Computed values

compound; space group; functional; remark; magnetization M [Bohr magnetons per atom]
tetragonal Zn10Si9As4P12Te4; I-4; r2SCANh; -; 0.00
orthorhombic Ti8O5N3F8; Pmmm; DFT-r2SCAN; -; 0.00
tetragonal Zr4Pd5Sb5; I-4; DFT-r2SCAN; -; 0.00
tetragonal Ni2Pd3; P4/m; DFT-r2SCAN; -; 0.56
tetragonal Fe3Co4; P4/mmm; DFT-r2SCAN; -; 2.32
trigonal molybdenum difluoride dioxide; P-3; DFT-r2SCAN; -; 0.00
monoclinic Ca5Sm2Rh; P2_1/m; DFT-PBEsol; 4f moments left out; 0.00
cubic Na4MgHgF8; F-43m; DFT-r2SCAN; -; 0.00
orthorhombic YSc2O4; Cmcm; DFT-PBEsol; -; 0.00
orthorhombic Cu6Al2Si; Immm; DFT-r2SCAN; -; 0.00
LaNi2CuZn2; Cmmm; DFT-PBEsol; -; 0.00
orthorhombic NaGaAs4; Pnma; r2SCAN+rVV10; -; 0.00